crystal & system & theory & remark & result \\
\hline
dissociation of adsorbed SiIOH into adsorbed SiOH and I on Mo/Si-terminated tetragonal MoSi2(110) & - & rev-vdW-DF2 & not checked against measurements & energy of reaction with all species adsorbed separately -0.16 eV \\
Si(100) 2×1 with both atoms of every dimer bearing one Cl & etch step (*Si)2SiCl2 + Br(g) → (*Si)SiBrCl2 + *Si• (Br• breaking the Si-Si back bond; once the site has reacted with 1 Cl2), surface area of 1.18 nm² per cell & r2SCAN+rVV10 & not checked against measurements; includes the strain of a crowded layer; the path was followed in a higher electronic state; without the halogen atom's spin-orbit coupling & reaction energy relative to the separated reactants -1.93 eV \\
reaction Pt(Cp)* + O* → Pt(cyclo[CCHCHCHCH])* + OH* on Pt(111) & - & optB88-vdW//rev-vdW-DF2 & this method puts whole depositions too far uphill; an adsorbate's ring lies on the surface, and has nearly left its metal & energy of reaction with all species adsorbed separately 0.30 eV \\
β-Si3N4(0001) (θ_F = 6.0 nm⁻², θ_NH = 6.0 nm⁻²) & ligand transfer F* + Hhfac → hfac* + HF, which hands hfac to a top Si atom (originally bonded to 3 N and 1 F), surface area of 1.50 nm² per cell & ωB97M-V//r2SCAN+rVV10 & not checked against measurements; the product has a lower form & net reaction energy including product desorption, relative to the separated reactants 0.80 eV; E_des of the gaseous product 0.52 eV \\
elementary step Si2H6_ad → 2 SiH3_ad on Ir(211) with a F precoverage of 12.8 × 10¹⁴ atoms/cm² & in-plane cell area 1.09 nm² & optB88-vdW//rev-vdW-DF2 & not checked against measurements; the layer rearranges into a higher form than its reference, and a lower one may exist; a pose with a barely broken bond is lower; an adsorbed state may be short-lived; it may split as it lands & energy of reaction with all species adsorbed separately -1.02 eV \\
a-SiBCN (8 at.% H, Si28B24N54C8H10 supercell) & reaction Si-N + HBr → Si-Br + H-N of one molecule with one Si-N bond, single site selected for low ETS, d(Si–N) = 1.78 Å, attacked Si bonded to 3 N + 1 C, leaving N to 3 Si, ∠Si–N–Si = 107° and 119° from this bond & rev-vdW-DF2 on r2SCAN+rVV10 geometries & the same calculation in r2SCAN+rVV10 missed its lab check on reaction energies; the glass is a bond-switching model; other bonds change too; this glass's gap and easiest reactions may be those of defects; the molecule splits at another bond first; the attacked bond doesn't fully break & reaction energy relative to the gas-phase molecule and the pristine glass (negative = exothermic) -0.74 eV \\
bare (111) surface of cubic bixbyite In2O3 & etch step (*Cl)2(*O)2(*OH)InCl → the surface without it + InCl3(g) (InCl3 leaving; once the site has reacted with 3 HCl), simulation cell of 1.78 nm² & HSE06-D3(BJ)//r2SCAN+rVV10 & not checked against measurements; other bonds change too & net energy change of the reaction ending in isolated products 2.99 eV; desorption energy of the gas-phase product 2.87 eV \\
HCOOH* → HCOO* + H* on Ru(0001) with 1.3 2,4-dimethylpentadienyl ligands per nm² preadsorbed & 1.59 nm² cell, dmpd: 2,4-dimethylpentadienyl & rev-vdW-DF2 & not checked against measurements & energy of reaction with all species adsorbed separately -1.16 eV \\